DFT results

When the gas-phase reaction NbHCl4 → NbCl4 + H is calculated with PBE0-D3(BJ), the r(Nb-H), leaving ligand, reactant geometry is 1.706 Å, the total Wiberg-Mayer bond order to the dissociating ligand is 0.84, the relaxed force constant of the breaking bond is 216 N/m, the q_Bader(leaving ligand) in the reactant is -0.27 e and the vertical bond dissociation energy, electronic energy only is 231 kJ/mol.
When the gas-phase reaction Nb(NtBu)H3 → Nb(NtBu)H2 + H is calculated with PBE0-D3(BJ), the r(Nb-H), leaving ligand, reactant geometry is 1.780 Å, the total Wiberg-Mayer bond order to the dissociating ligand is 0.89, the relaxed force constant of the breaking bond is 180 N/m, the q_Bader(leaving ligand) in the reactant is -0.48 e and the vertical bond dissociation energy, electronic energy only is 303 kJ/mol.